Calculated properties

HSE06 gives BiInO4 (P-421m) a theoretical bandgap of 0.80 eV.
r²SCAN gives PdAs3 (Im-3) a formation enthalpy of -0.21 eV atom⁻¹.